First-principles data

| crystal | symmetry | theory | calculated direct bandgap E$_{g}$,dir (G0W0 with SOC) [eV] | calculated E$_{g}$,dir − E$_{g}$ (G0W0+SOC) [eV] |
|---|---|---|---|---|
| BiGaSe$_{3}$ | Ama2 | G0W0@r²SCAN (with r²SCAN's spin-orbit coupling added) | 1.91 | 0.08 |
| Mg2Si2As3P | C2 | G0W0@r²SCAN (with r²SCAN's spin-orbit coupling added) | 2.11 | 0.00 |
| BaPdS2 | Cmcm | G0W0@r²SCAN (with r²SCAN's spin-orbit coupling added) | 1.07 | 0.00 |
| Sb$_{2}$TeSe$_{2}$ | R$\bar{3}$m | G0W0@r²SCAN (with r²SCAN's spin-orbit coupling added) | 0.45 | 0.00 |
| Ca$_{2}$Bi$_{2}$O$_{7}$ | Pnma | G0W0@r²SCAN (with r²SCAN's spin-orbit coupling added) | 2.26 | 0.03 |
| Ga3AlN4 | Pm | G0W0@r²SCAN (with r²SCAN's spin-orbit coupling added) | 4.11 | 0.00 |
| KTlBr$_{4}$ | I4mm | G0W0@r²SCAN (with r²SCAN's spin-orbit coupling added) | 3.49 | 0.13 |
| Na2HfTe3 | R-3 | G0W0@r²SCAN (with r²SCAN's spin-orbit coupling added) | 1.85 | 0.26 |
| lithium aluminum telluride | I$\bar{4}$2d | G0W0@r²SCAN (with r²SCAN's spin-orbit coupling added) | 3.53 | 0.00 |
| RbKPbSnBr$_{2}$Cl$_{4}$ | P2$_{1}$/m | G0W0@r²SCAN (with r²SCAN's spin-orbit coupling added) | 4.07 | 0.06 |
| yttrium oxytelluride | I4/mmm | G0W0@r²SCAN (with r²SCAN's spin-orbit coupling added) | 3.39 | 1.14 |
| zirconium tungstate | P$\bar{1}$ | G0W0@r²SCAN (with r²SCAN's spin-orbit coupling added) | 4.24 | 1.02 |